Simulation summary

| compound | system | theory | remark | final-state (screening) part of the O 1s shift (relative to the substrate's own line) [eV] |
|---|---|---|---|---|
| hydroxylated w-ZnO(0001) with a bridging OH coverage of 5.6 nm⁻² | O atom (in C5H13InNO; bonded to H and In, and to Zn of the surface; accepting an H bond from O) of the adsorbed product of the step O-InMe(dmp)* + H2O → O-In(OH)(dmp)* + CH4 (earlier: InMe2(dmp) binds at O-H and loses Me as CH4; dmp = 3-dimethylaminopropyl), adsorbate coverage of 0.92 per nm² | r2SCAN ΔSCF on r2SCAN+rVV10 geometries | its lab check passed, but had no case like this; the slab has an unscreened polarization field; the product may have lower forms | 0.94 |